First-principles data

r2SCAN+rVV10 run on CsMnSe2 in C2/c finished: density of states effective mass for electrons = 4.6 m_e, effective density of states in the conduction band at 300 K = 2.4e+20 cm^-3, gap to the next-higher conduction band in the same spin channel = 0.02 eV, effective mass (holes) = 1.9 m_e, effective hole mass for density of states calculations = 3.4 m_e, effective valence band density of states (300 K) = 1.5e+20 cm^-3